First-principles data

SiOCH model surface of methylated a-SiO2 (2.8 Si-CH3/nm², 1.4 OH/nm²), reaction O-[C4H12NSi]* + RuCp2 → O-Ru(C5H5)* + [C4H12NSi]C5H5 (RuCp2 = bis(cyclopentadienyl)ruthenium) at a full inhibitor layer of bis(dimethylamino)dimethylsilane (bound by SiMe2(NMe2)2 + H* → SiC4H12N* + C2H7N; 0.7 per nm²), 1.45 nm² supercell / r2SCAN+rVV10 (remark: one patch of a glass that a learned potential made; the slab may have a lower form) / reacting Si–C bond distance at the saddle point: 1.98 Å / reacting Ru–O bond distance at the saddle point: 2.69 Å / reacting Si–O bond distance at the saddle point: 2.23 Å / smallest of 5 reacting Ru–C interatomic distances at the saddle point: 2.17 Å / largest of 5 reacting Ru–C interatomic distances at the saddle point: 2.52 Å